Computed values

At the PBEsol level, MgSiO3 (space group Imm2, no. 44) (initial symmetry: Cm (No. 8)) shows an energy difference ΔE with respect to the Imm2 phase of 0.00 meV atom⁻¹. According to LAK, NaLaZr2O6 (space group Fm-3m) (remark: doubtful: it includes the strain energy of another functional's geometry) has an energy difference ΔE with respect to the Imm2 phase of 122.6 meV atom⁻¹. At the PBEsol level, ZnCa3O4 (space group R-3m, no. 166) (remark: doubtful: it includes the strain energy of another functional's geometry) shows an energy difference ΔE with respect to the Imm2 phase of -80.92 meV atom⁻¹. According to PET-MAD-S 1.6 (machine-learned potential), B1 SnC (remark: doubtful: it includes the strain energy of another functional's geometry) has an energy difference ΔE with respect to the Imm2 phase of 219.6 meV atom⁻¹.